Calculated properties

CH6Cl6N3Sb [P21/c]; r2SCAN+rVV10; N 2p PDOS per atom integrated over occupied states 4.2; band center ε_2p − E_VBM of occupied N states -4.70 eV; H 1s PDOS per atom integrated over occupied states 0.5; band center ε_1s − E_VBM of occupied H states -7.02 eV; Cl 3p PDOS per atom integrated over occupied states 5.4; band center ε_3p − E_VBM of occupied Cl states -1.61 eV
C16H13BF2O3 [P-1]; r2SCAN+SOC; energy separation of the spin-split valence bands 0.00 meV; coefficient α of the SOC-induced valence-band spin splitting 0.00 eV Å; CB spin splitting 0.00 meV; conduction-band spin-splitting constant α 0.00 eV Å
Ta2NiP [Amm2]; DFT-r2SCAN; elastic constant C44 130 GPa; elastic constant C55 124 GPa; elastic constant C66 158 GPa
Nb2AuC [R3m]; DFT-r2SCAN; unscreened plasma energy of the conduction electrons 4.82 eV; unscreened plasma energy (minimum over polarisation directions) 4.44 eV; first (lowest) plasmon energy 16.53 eV; localized surface plasmon resonance quality factor −ε_1/ε_2 at 633 nm 0.01; solar absorptance at zero transmittance 43 %; daylight transmittance of a 10 nm film 25 %
C26H20N2 [C2]; r2SCAN+rVV10; principal component of the electric field gradient at the nitrogen site -8.99 ×10²¹ V/m²; EFG asymmetry parameter η at the N site 0.16; absolute value of eQV_zz/h at the nitrogen nucleus 4.45 MHz; highest N NQR frequency 3.51 MHz
YScNiRu [P4mm]; DFT-r2SCAN (remark: metallic, and in good metals electrons carry most of the heat); B/G 2.16; longitudinal sound velocity v_L 5.20 km/s; transverse sound velocity 2.78 km/s; average sound speed v_avg 3.10 km/s; Debye temp. 355 K; minimum phonon thermal conductivity 0.88 W m-1 K-1
Mg3HfRh4 [P4/mmm]; DFT-r2SCAN; elastic constant C11 251 GPa; elastic constant C12 92.2 GPa; elastic constant C13 98.7 GPa; elastic constant C33 229 GPa; elastic constant C44 79.0 GPa; elastic constant C66 70.7 GPa
LaAg3Sn2 [C2/m]; DFT-r2SCAN; total DOS at the Fermi energy calculated with SOC 0.29 per eV per atom